We ran r2SCAN+D3(BJ) on AlInSi₂S₆ in Cm (uniaxially strained by -1.2% along [100]) and found that its average volume per atom is 21 Å³ per atom.
We ran MACE-MPA-0 (machine-learned potential) on CaLa₂CoNi in Pm and found that its average volume per atom is 26 Å³ per atom.
We ran AM05 on In₄PAsSb₂ in Amm2 and found that its average volume per atom is 31 Å³ per atom.
When CaGeTe₂ in R-3m (under an applied pressure of 3 GPa) is calculated with r2SCAN, the average volume per atom is 28 Å³ per atom.
We ran SCAN+rVV10 on InAlAsSb in Pmm2 and found that its average volume per atom is 28 Å³ per atom.
We ran HSE06 on cubic manganese hexafluorozirconate ((001)-plane biaxial strain: +1%) and found that its average volume per atom is 18 Å³ per atom.
We ran r2SCAN+D3(BJ) on Sn₃PtS₆Se₂ in P3m1 (uniaxially strained by +2.4% along [11-20]) and found that its average volume per atom is 23 Å³ per atom.
When BeZnS₂ in P-4m2 (under an applied pressure of 6 GPa) is calculated with PBEsol, the average volume per atom is 16 Å³ per atom.